Simulation summary

When the (311) surface of cubic Ge1 Ni2 Sc1 (space group No. 225) (NSP calculation) is calculated with r²SCAN (remark: perhaps lowered by a distortion), the surface energy per unit area is 1.56 J m⁻².
When the (10-14) surface of NaCd4As3 (space group R-3m) is calculated with r²SCAN, the surface energy per unit area is 0.37 J m⁻².
When tetragonal In3 S6 Sc1 (space group No. 141) is calculated with HSE, the volume is 23.7 Å3/atom.
When the (10-14) surface of rhombohedral C2 Ta1 Zr1 (space group No. 166) is calculated with the study of adsorption in BEEF-vdW (on RPBE's structures), the BEEF-vdW ensemble standard deviation of the CO adsorption energy is 0.14 eV.
When orthorhombic Ir1 Nb5 (space group No. 65) is calculated with r²SCAN, the elongation of the Wulff shape is 1, the flatness of the crystal's equilibrium form is 1, the percentage of total facet area from the dominant form in the equilibrium morphology is 38.1 %, the ⟨γ⟩_Wulff is 2.60 J m⁻², the formation energy of a 5 nm nanoparticle is 0.049 eV per atom and the sphericity Ψ of the equilibrium particle shape is 0.96.
We ran r²SCAN+D4 on triclinic Ag4 F48 P1 Ta7 (space group No. 1) and found that its formation energy from the elements is -3.00 eV per atom.
When tri-α-PbO2-type zinc tantalate is calculated with HSE, the net spin moment is 0.00 μ_B/atom.
We ran r²SCAN on the (101) surface of Pd2Tl (space group Pnma) and found that its work function is 4.28 eV.
We ran r²SCANh on monoclinic rhodium diarsenide (space group No. 14) and found that its calculated bandgap is 0.81 eV. In the lab, it shows an optical gap of 1.15 eV (300 K, direct).
We ran a hydrogen-like model (on r²SCAN's band mass) on Al incorporated on the Zr sublattice in cubic Pt3 Sb4 Zr3 (space group No. 220) (remark: a hydrogen-like estimate) and found that its acceptor energy level EA measured from the top of the valence band is 0.01 eV and its deepest defect level measured from the nearest band edge is 0.01 eV.
When wurtzite indium(III) phosphide (space group No. 186) is calculated with a search for surface states (r²SCAN) (remark: may differ on a face or cut of like energy), the calculated extension of empty surface states into the gap from the conduction band edge is 0.00 eV, the calculated intrusion of filled surface bands into the bulk gap is 0.00 eV and the calculated total extent of surface states into the band gap is 0.00 eV.
We ran an optimally tuned hybrid (PBE-based, with a spin-orbit correction) on monoclinic Cl2 Hg2 O2 Sr1 (space group No. 14) and found that its calculated smallest vertical gap minus fundamental gap at the optimally tuned hybrid level is 0.04 eV.